At the r²SCAN level, Ba(IO3)2 (C2/c) shows an enthalpy of formation of -1.14 eV/atom. In experiments on it, the formation enthalpy is -997.5 kJ/mol (298 K).

According to r²SCAN+rVV10, LaYCrN4 (P21) has an enthalpy of formation of -1.38 eV/atom.

At the r²SCAN+U level, Mn2O3 (Pca21) shows an enthalpy of formation of -1.94 eV/atom. Measurements on Mn2O3 (phase not stated) find a formation enthalpy of -971 kJ/mol (298 K).

At the r²SCAN+U level, Li5Mn3O8 (lithium manganese oxide) (F222, orthorhombic) shows an enthalpy of formation of -2.16 eV/atom.

According to r²SCAN, CsCl-type LiMg has an enthalpy of formation of -0.05 eV/atom.

According to r²SCAN+U, Li3FeO4 (Cmmm) has an enthalpy of formation of -1.73 eV/atom.

At the r²SCAN+rVV10 level, Ac2MgSb4 (actinium magnesium antimonide) (Pm, monoclinic) shows an enthalpy of formation of -0.97 eV/atom.

At the r²SCAN level, Cu2Al2Si (copper aluminum silicide) (P-3m1, trigonal) shows an enthalpy of formation of 0.02 eV/atom.